Simulation summary

PET-OMat-S (machine-learned potential) gives monoclinic Mn4Pd2AlBi (Cm, #8) (remark: not the ground state) a G_Hill of 22.77 GPa, a Young's modulus (Voigt–Reuss–Hill average) of 61.70 GPa, a νH of 0.355, a longitudinal wave velocity of the polycrystalline aggregate of 3.448 km s⁻¹, an isotropic aggregate VS of 1.636 km s⁻¹ and a Debye characteristic temperature from elastic data of 216.1 K. MACE-MPA-0 (machine-learned potential) predicts that monoclinic Fe2MnNiB4 (Pm, #6) has a G_Hill of 133.4 GPa and a Young's modulus (Voigt–Reuss–Hill average) of 332.6 GPa. MACE-MPA-0 (machine-learned potential) predicts that cubic Ir2N (Fm-3m, #225) (remark: doubtful: the cell is unstable against strain in DFT) has a G_Hill of 90.73 GPa, a Young's modulus (Voigt–Reuss–Hill average) of 250.2 GPa, a stiffness matrix element C11 of 730.8 GPa, a stiffness matrix element C12 of 151.7 GPa, a stiffness matrix element C44 of 30.42 GPa and a νH of 0.379. MACE-MPA-0 (machine-learned potential) predicts that InGa4Sb5 (I-4) has a G_Hill of 23.91 GPa, a Young's modulus (Voigt–Reuss–Hill average) of 61.40 GPa, a stiffness matrix element C11 of 73.31 GPa, a stiffness matrix element C12 of 30.73 GPa, a stiffness matrix element C13 of 37.94 GPa and a stiffness matrix element C33 of 66.85 GPa. PET-OMat-S (machine-learned potential) predicts that cubic HfVSi (F-43m, #216) has a G_Hill of 14.04 GPa, a Young's modulus (Voigt–Reuss–Hill average) of 39.78 GPa, a stiffness matrix element C11 of 91.94 GPa, a stiffness matrix element C12 of 73.64 GPa, a stiffness matrix element C44 of 18.71 GPa and a νH of 0.417. Stillinger-Weber (force field) gives rhombohedral ordered Zn0.25Hg0.75Se0.125S0.125Te0.75 (R3m, #160) a G_Hill of 16.52 GPa, a Young's modulus (Voigt–Reuss–Hill average) of 44.51 GPa, a stiffness matrix element C11 of 71.52 GPa, a stiffness matrix element C12 of 36.87 GPa, a stiffness matrix element C13 of 35.66 GPa and a stiffness matrix element C33 of 76.03 GPa. DFT (r2SCAN) gives orthorhombic ordered Mg0.375Hg0.375Zn0.25Se (Cmm2, #35) (in the Cd3Hg3Zn2Se8 lattice) a G_Hill of 18.75 GPa, a Young's modulus (Voigt–Reuss–Hill average) of 49.46 GPa, a νH of 0.319, a longitudinal wave velocity of the polycrystalline aggregate of 3.600 km s⁻¹ and an isotropic aggregate VS of 1.857 km s⁻¹. DFT (PBEsol) gives orthorhombic PbSrZr2O6 (Cmmm, #65) a G_Hill of 88.30 GPa, a Young's modulus (Voigt–Reuss–Hill average) of 223.6 GPa, a νH of 0.266, a longitudinal wave velocity of the polycrystalline aggregate of 6.354 km s⁻¹ and an isotropic aggregate VS of 3.588 km s⁻¹.